When a Zn atom (bonded to 4 O; 3.74 Å from the defect) at an O vacancy holding two H (charge 0; as two H on metals; the missing O was bonded to 1 In and 3 Zn; nearest metals Zn at 1.9 Å, Zn at 2.0 Å, In at 2.1 Å, Zn at 2.7 Å and Zn at 2.9 Å) in amorphous In-Zn oxide (In:Zn = 1:2) is calculated with HSE06 on r2SCAN geometries (remark: such values missed their lab check; a learned potential made the glass), the ⁶⁷Zn quadrupolar coupling constant C_Q is 17.4 MHz.
When a Zn atom (bonded to 4 O and 1 H; to 4 O without the defect; 2.17 Å from the defect) at interstitial H (charge -1; as H on metal; nearest metals Zn at 1.9 Å, In at 1.9 Å, Zn at 2.2 Å, Zn at 2.5 Å and Zn at 3.2 Å) in In-Ga-Zn oxide (amorphous, 1:1:4 metal atomic ratio) is calculated with HSE06 on r2SCAN geometries (remark: such values missed their lab check; a learned potential made the glass; usually not the lowest form at this charge; includes a lasting rearrangement of the glass), the ⁶⁷Zn quadrupolar coupling constant C_Q is -11.4 MHz.
When a Zn atom (bonded to 4 O; 2.39 Å from the defect) at interstitial H (charge -1; as a hydroxyl; nearest metals Zn at 2.2 Å, Zn at 2.4 Å, Zn at 2.4 Å, Zn at 2.4 Å and Zn at 2.8 Å) in amorphous oxide of Ga and Zn in the atomic ratio 1:5 is calculated with HSE06 on r2SCAN geometries (remark: such values missed their lab check; a learned potential made the glass; it may ionize in a larger cell; metals trap two of the electrons, and in HSE06 such forms are almost never as stable as charge +1; includes a lasting rearrangement of the glass), the ⁶⁷Zn quadrupolar coupling constant C_Q is -21.6 MHz.
We ran LAK on r2SCAN geometries on a Zn atom (bonded to 4 O; 3.62 Å from the defect) at an O vacancy holding one H (charge +1; as H on metal; the missing O was bonded to 2 Ga and 1 Zn; nearest metals Zn at 1.9 Å, Ga at 2.0 Å, Ga at 3.1 Å, Zn at 3.3 Å and Zn at 3.5 Å) in amorphous Ga-Zn oxide (Ga:Zn = 1:1) (remark: such values missed their lab check; a learned potential made the glass) and found that its ⁶⁷Zn quadrupolar coupling constant C_Q is -14.7 MHz.
We ran LAK on r2SCAN geometries on a Zn atom (bonded to 4 O; to 5 O without the defect; 2.57 Å from the defect) at an O vacancy (charge 0; the missing O was bonded to 2 In and 2 Zn; nearest metals In at 1.8 Å, In at 1.9 Å, Zn at 2.0 Å, Zn at 2.6 Å and Ga at 3.7 Å) in amorphous In-Ga-Zn oxide (In:Ga:Zn = 5:1:6) (remark: such values missed their lab check; a learned potential made the glass) and found that its ⁶⁷Zn quadrupolar coupling constant C_Q is 14.1 MHz.
When a Zn atom (bonded to 4 O; 3.89 Å from the defect) at an O vacancy (charge +2; the missing O was bonded to 2 Ga and 1 Zn; nearest metals Ga at 2.3 Å, Zn at 2.4 Å, Ga at 2.6 Å, Ga at 3.5 Å and Ga at 3.6 Å) in amorphous In-Ga-Zn oxide (In:Ga:Zn = 1:4:1) is calculated with LAK on r2SCAN geometries (remark: such values missed their lab check; a learned potential made the glass), the ⁶⁷Zn quadrupolar coupling constant C_Q is -29.0 MHz.
We ran r²SCAN on a Zn atom (bonded to 5 O; 2.13 Å from the defect) at an O vacancy holding one H (charge -1; as H on metal; the missing O was bonded to 2 In, 1 Ga and 1 Zn; nearest metals In at 2.1 Å, Zn at 2.1 Å, Ga at 2.3 Å, In at 2.9 Å and Ga at 3.4 Å) in In-Ga-Zn oxide (amorphous, 2:3:1 metal atomic ratio) (remark: such values missed their lab check; a learned potential made the glass; it may ionize in a larger cell; metals trap two of the electrons, and in HSE06 such forms are almost never as stable as charge +1) and found that its ⁶⁷Zn quadrupolar coupling constant C_Q is -15.1 MHz and its quadrupolar asymmetry parameter ηQ is 0.38.
When a Zn atom (bonded to 4 O; 3.81 Å from the defect) at an O vacancy holding two H (charge 0; as two H on metals; the missing O was bonded to 2 Ga and 1 Zn; nearest metals Zn at 1.7 Å, Ga at 2.3 Å, Ga at 2.3 Å, Zn at 3.4 Å and Ga at 3.4 Å) in amorphous Ga-Zn oxide (Ga:Zn = 1:2) is calculated with LAK on r2SCAN geometries (remark: such values missed their lab check; a learned potential made the glass), the ⁶⁷Zn quadrupolar coupling constant C_Q is 19.6 MHz.
When a Zn atom (bonded to 4 O; to 5 O without the defect; 3.33 Å from the defect) at interstitial H (charge -1; as a hydroxyl; nearest metals Ga at 2.3 Å, Zn at 2.4 Å, In at 2.7 Å, Zn at 2.8 Å and In at 2.9 Å) in In-Ga-Zn oxide (amorphous, 5:1:3 metal atomic ratio) is calculated with LAK on r2SCAN geometries (remark: such values missed their lab check; a learned potential made the glass; it may ionize in a larger cell; metals trap two of the electrons, and in HSE06 such forms are almost never as stable as charge +1; includes a lasting rearrangement of the glass), the ⁶⁷Zn quadrupolar coupling constant C_Q is -30.4 MHz.
We ran r2SCAN with semicore states on a Zn atom (bonded to 4 O at 1.94 to 2.04 Å) (the higher in coupling of 2 such) in In-Ga-Zn oxide (amorphous, 1:3:6 metal atomic ratio) (defect-free, melt-quenched sample 6) (remark: such values missed their lab check; a learned potential made the glass) and found that its ⁶⁷Zn quadrupolar coupling constant C_Q is 18.3 MHz.
We ran HSE06 on r2SCAN geometries on a Zn atom (bonded to 4 O; to 3 O without the defect; 3.71 Å from the defect) at an O vacancy (charge 0; the missing O was bonded to 2 Ga and 1 Zn; nearest metals Ga at 1.6 Å, Zn at 1.8 Å, Ga at 2.3 Å, Ga at 2.5 Å and Zn at 3.4 Å) in amorphous oxide of Ga and Zn in the atomic ratio 2:1 (remark: such values missed their lab check; a learned potential made the glass) and found that its ⁶⁷Zn quadrupolar coupling constant C_Q is 31.2 MHz.
When a Zn atom (bonded to 4 O; to 5 O without the defect; 3.76 Å from the defect) at an O vacancy holding one H (charge -1; as H on metal; the missing O was bonded to 2 In and 2 Zn; nearest metals Zn at 1.7 Å, In at 1.8 Å, Zn at 2.0 Å, In at 2.4 Å and In at 3.5 Å) in In-Ga-Zn oxide (amorphous, 2:1:3 metal atomic ratio) is calculated with r²SCAN (remark: such values missed their lab check; a learned potential made the glass; it may ionize in a larger cell; metals trap two of the electrons, and in HSE06 such forms are almost never as stable as charge +1), the ⁶⁷Zn quadrupolar coupling constant C_Q is 14.8 MHz and the quadrupolar asymmetry parameter ηQ is 0.65.
We ran LAK on r2SCAN geometries on a Zn atom (bonded to 3 O; to 4 O without the defect; 2.61 Å from the defect) at an O vacancy (charge 0; the missing O was bonded to 3 In and 1 Zn; nearest metals In at 2.1 Å, In at 2.1 Å, Zn at 2.6 Å, In at 2.9 Å and Zn at 3.7 Å) in In-Ga-Zn oxide (amorphous, 10:1:1 metal atomic ratio) (remark: such values missed their lab check; a learned potential made the glass) and found that its ⁶⁷Zn quadrupolar coupling constant C_Q is 49.9 MHz.
We ran LAK on r2SCAN geometries on a Zn atom (bonded to 4 O; 3.21 Å from the defect) at interstitial H (charge -1; as H on metal; nearest metals Zn at 1.7 Å, Zn at 1.7 Å, Zn at 2.9 Å, Zn at 3.1 Å and Zn at 3.2 Å) in amorphous oxide of In and Zn in the atomic ratio 1:5 (remark: such values missed their lab check; a learned potential made the glass; usually not the lowest form at this charge) and found that its ⁶⁷Zn quadrupolar coupling constant C_Q is -23.0 MHz.
When a Zn atom (neighbours O at 1.93, 1.97 and 2.01 Å; H at 1.65 Å; nearest metal Zn at 2.77 Å; 1.65 Å from the defect) at interstitial H (charge -1; as H on metal; nearest metals Zn at 1.6 Å, Ga at 1.7 Å, Ga at 3.5 Å, In at 3.5 Å and In at 3.6 Å) in In-Ga-Zn oxide (amorphous, 1:1:2 metal atomic ratio) is calculated with r²SCAN (remark: such values missed their lab check; a learned potential made the glass; usually not the lowest form at this charge), the ⁶⁷Zn quadrupolar coupling constant C_Q is 9.0 MHz and the quadrupolar asymmetry parameter ηQ is 0.45.
When a Zn atom (bonded to 4 O; 2.51 Å from the defect) at an O vacancy with one H 2.8 Å away (charge -1; as H on metal; the missing O was bonded to 4 In; the metals nearest to the vacant site are In at 1.7 Å, In at 2.0 Å, In at 2.2 Å, In at 2.4 Å and Ga at 3.4 Å) in In-Ga-Zn oxide (amorphous, 3:2:1 metal atomic ratio) is calculated with HSE06 on r2SCAN geometries (remark: such values missed their lab check; a learned potential made the glass; it may ionize in a larger cell; metals trap two of the electrons, and in HSE06 such forms are almost never as stable as charge +1), the ⁶⁷Zn quadrupolar coupling constant C_Q is 31.8 MHz.